First-principles data

r²SCAN+rVV10 run on USbTe (P4/nmm) finished: magnitude of the spin contribution to the uranium magnetic moment in the presence of SOC = 2.44 Bohr magnetons, total spin magnetic moment with spin-orbit coupling = 2.58 μB per formula unit
r²SCAN+U run on Ni2FeTaO6 (R3) finished: magnitude of the spin contribution to the nickel magnetic moment in the presence of SOC = 1.67 Bohr magnetons, magnitude of the spin contribution to the iron magnetic moment in the presence of SOC = 3.93 Bohr magnetons
r2SCAN run on U6CN5 (C2/m) finished: magnitude of the spin contribution to the uranium magnetic moment in the presence of SOC = 1.33 Bohr magnetons
r2SCAN run on orthorhombic RaCu3O4 (Cmmm, No. 65) finished: magnitude of the spin contribution to the copper magnetic moment in the presence of SOC = 0.54 Bohr magnetons
r2SCAN run on orthorhombic CoPt2 (Immm, No. 71) finished: magnitude of the spin contribution to the cobalt magnetic moment in the presence of SOC = 2.19 Bohr magnetons, magnitude of the spin contribution to the platinum magnetic moment in the presence of SOC = 0.33 Bohr magnetons, total spin magnetic moment with spin-orbit coupling = 2.69 μB per formula unit
r2SCAN run on monoclinic UCo2Ge2 (C2/m, No. 12) finished: magnitude of the spin contribution to the uranium magnetic moment in the presence of SOC = 1.83 Bohr magnetons
r²SCAN+U run on rhombohedral Ba2FeWO6 (R-3m, No. 166) finished: magnitude of the spin contribution to the iron magnetic moment in the presence of SOC = 3.46 Bohr magnetons
r2SCAN run on monoclinic TlFeS2 (C2/m, No. 12) finished: magnitude of the spin contribution to the iron magnetic moment in the presence of SOC = 3.17 Bohr magnetons
r2SCAN run on cubic TaNbVRu (F-43m, No. 216) finished: magnitude of the spin contribution to the niobium magnetic moment in the presence of SOC = 0.16 Bohr magnetons, magnitude of the spin contribution to the vanadium magnetic moment in the presence of SOC = 0.90 Bohr magnetons, total spin magnetic moment with spin-orbit coupling = 0.76 μB per formula unit
r2SCAN run on Rb2Cu2PuS4 (C2/m) finished: magnitude of the spin contribution to the plutonium magnetic moment in the presence of SOC = 3.93 Bohr magnetons
r²SCAN+rVV10 run on orthorhombic TlCuPuSe3 (Cmcm, No. 63) finished: magnitude of the spin contribution to the plutonium magnetic moment in the presence of SOC = 4.06 Bohr magnetons, total spin magnetic moment with spin-orbit coupling = 3.88 μB per formula unit
r²SCAN+rVV10 run on rhombohedral K3CeU3S8 (R-3m, No. 166) finished: magnitude of the spin contribution to the cerium magnetic moment in the presence of SOC = 0.98 Bohr magnetons, magnitude of the spin contribution to the uranium magnetic moment in the presence of SOC = 2.22 Bohr magnetons, total spin magnetic moment with spin-orbit coupling = 8.65 μB per formula unit